Calculated properties

According to ωB97M-V/SMD//B3LYP-D4, the Si-C bond scission of SiF3-CH2OH by water in aqueous solution (cluster model of an as-made or plasma-exposed low-k film) (neat H₂O, 3 added explicit H₂O, associative route other than the lowest-lying one located) (remark: this method missed its lab check) has a Gibbs energy barrier at 25 °C (largest rise from the reactants or any minimum reached first) of 133.5 kJ/mol.
At the B2GP-PLYP-D3(BJ)//ωB97X-D3(BJ) level, the gas-phase dissociative ionization e⁻ + SbCl2(NEtMe) → SbCl2⁺ + NEtMe + 2 e⁻ (remark: not checked against measurements) shows a thermochemical threshold energy at 0 K of 10.71 eV.
According to r2SCAN, a Ga atom (bonded to 6 O; to 5 O without the defect; 2.62 Å from the defect) at interstitial H (charge +1; as a hydroxyl; nearest metals Ga at 2.3 Å, Ga at 2.5 Å, Ga at 2.6 Å, Ga at 3.0 Å and Ga at 3.2 Å) in amorphous indium gallium oxide with an atomic In:Ga ratio of 1:5 (remark: such values missed their lab check; a learned potential made the glass) has a quadrupole coupling C_Q of ⁷¹Ga of 15.1 MHz and a field-gradient asymmetry η of 0.77.
At the rev-vdW-DF2 level, an ordered monolayer of the carboxylic acid C13H26O2 (R-COOH → RCOO* + ½ H2, R = dodecyl) on bare Re(0001) (5.08 molecules per nm², 1 per cell) shows a number of gauche bonds in the tails of 0 per cell, a mean number of bonds to the surface of 2 per molecule and a mean bond length from the molecule's O to the surface's Re of 2.13 Å.
According to PBEsol on HSE06 geometries, Al on Hf's site next to Ti on Hf's site in monoclinic HfO2 (P21/c) (charge 0, spin 1/2, about C1 symmetry, nucleus: Hf with 7 O at 2.02 to 2.26 Å, 2.26 Å from the atom with the most spin) (remark: a lower, rearranged state exists; the isotropic part lacks core polarization) has an isotropic ¹⁷⁷Hf hyperfine coupling a of -13.6 MHz and an axial ¹⁷⁷Hf hyperfine coupling b (A∥ = a + 2b) of -0.54 MHz.
At the r²SCAN + a Boltzmann size-effect model level, tantalum boride (Ta3B4) (Immm) (J ∥ [010] on (101), single crystal, Fuchs-Sondheimer-type diffuse surfaces with p = 0) (remark: not checked against measurements; its bulk resistivity comes from a calculation that missed its lab check) shows a thin-film resistivity at 295 K (5 nm thick) of 24.6 μΩ cm, a thin-film resistivity at 295 K (10 nm thick) of 17.4 μΩ cm and a thin-film resistivity at 295 K (20 nm thick) of 13.6 μΩ cm.
At the HSE06-D3(BJ)//r²SCAN+rVV10 level, the etch step (*O)3Si(NH2) + HCl(g) → (*O)2SiCl(NH2) + *OH (HCl breaking the Si-O back bond) on low-cristobalite SiO2(101) with 4.9 NH2 per square nanometre (simulation cell of 1.63 nm²) (remark: r2SCAN+rVV10 missed its lab check on barriers; a higher saddle may lie on the way; a proton is already shared or passed in the adsorbed state; the surface is metastable, as it has a lower form) shows an activation barrier (from the adsorbed state) of 1.88 eV.
At the RPBE level, an O vacancy near the interface of HfO2/SiO2 on Si0.75Ge0.25(001) strained to Si (0.7 Å into the amorphous SiO2 from interface 1, the upper (001) face of Si0.75Ge0.25 against SiO2, total charge 0, reaction: Si-Si + HF → Si-F + H-Si) (remark: one path at one site in one model; not checked against measurements) shows an energy of the initial state relative to the neutral site alone and HF in the gas of 0.14 eV and an energy of the transition state relative to the neutral site alone and HF in the gas of 1.29 eV.
At the HSE06 on r²SCAN+rVV10 geometries level, wurtzite-type ZnO containing La at 12.5% of cation sites and charge-balancing cation vacancies at 6.25% of cation sites (0 GPa, Zn39La6O48 quasirandom supercell, single configuration) (remark: this method missed its lab check) shows a calculated band gap (counting any defect levels) of 2.94 eV.
According to HSE06 ΔSCF on r²SCAN+rVV10 geometries, a C atom (bonded to 2 H, C and Al, and to Ga of the surface) of intact adsorbed AlEt3 on clean GaN(10-10) slab (θ = 1.01 nm⁻²) (remark: not checked against measurements; at best metastable, as a reacted form is lower) has a core-level C 1s binding-energy shift (relative to C bonded to 2 H, C and Al in gaseous AlEt3) of -0.05 eV.
At the r²SCAN ΔSCF on r²SCAN+rVV10 geometries level, a C atom (in C5HF6O2; bonded to 3 F and C; C-F 1.33 to 1.35 Å, C-C 1.54 Å) of reacted hexafluoroacetylacetone (enol) (split into C5HF6O2 (on Y) and H (on O)) on fluorinated (111) surface of cubic bixbyite Y2O3 with 3.1 bridging F atoms per nm² (θ = 0.52 nm⁻²) (remark: not checked against measurements; other products may be lower; less sure, as electrons probably drifted into a level that the hole pulls down) shows a core-level C 1s binding-energy shift (relative to C bonded to 3 F and C in gaseous Hhfac, 1.34, 1.34, 1.34 and 1.52 Å from its heavy neighbours) of -1.65 eV and a final-state (screening) part of the C 1s shift (relative to C bonded to 3 F and C in gaseous Hhfac, 1.34, 1.34, 1.34 and 1.52 Å from its heavy neighbours) of -1.04 eV.
According to harmonic transition-state theory on rev-vdW-DF2, the elementary step Al(CH3)3* + * → Al(CH3)2* + CH3* on Rh(100) (remark: this method missed its lab check on barriers; it probably has a faster way to split) has a log10 of the backward rate constant in s⁻¹ (300 °C, per site at unit coverages) of 9.7 and a log10 of the reaction probability per collision from the gas (300 °C) of 0.0.
According to ωB97M-V/SMD//B3LYP-D4 with no outer waters, the aqueous conversion of [Fe(C4H4O6)(OH)(H2O)3]⁻ (distorted trigonal bipyramidal, quintet, ligand bound by 1 carboxyl O, protonated at alcohol O ×2) to [Fe(C4H3O6)(H2O)3]⁻ (octahedral, quintet, ligand bound by 1 alcohol O, 1 alcohol OH and 1 carboxyl O, protonated at coordinated alcohol O) (balanced by liquid water; ligand, in any protonation state: L-tartrate) (remark: not checked against measurements) has a standard Gibbs energy change at 25 °C of -0.2 kJ/mol.
At the optB88-vdW//rev-vdW-DF2 level, the reaction Ni(CO)* → Ni* + CO* on Ni-terminated δ-Ni2Si(100) (axes b < a < c) precovered with 15.3 Si per nm² (1.05 nm² cell) (remark: the same calculation in rev-vdW-DF2 missed its lab check on clean surfaces' barriers; the surface itself rearranges; the barrier may be far too high, as the path may not begin at the reactant's lowest pose) shows a reverse activation barrier from the separately adsorbed products of 0.29 eV.
According to ωB97M-V//r²SCAN+rVV10, the reaction Ga* + F* + Zn(C2H5)2(g) → Ga(C2H5)* + ZnF(C2H5)(g) at a top Ga atom (originally bonded to 6 F) on six-coordinated surface site of GaF3(01-12) (surface area of 2.01 nm² per cell) (remark: not checked against measurements; a state may be metastable) has a reaction energy of the ligand's uptake of -0.56 eV.
At the r²SCAN+rVV10 on rescaled r²SCAN geometries level, titanium tantalum nitride (TiTaN2) (I4_1/amd) shows an energy of formation of -1.56 eV/atom.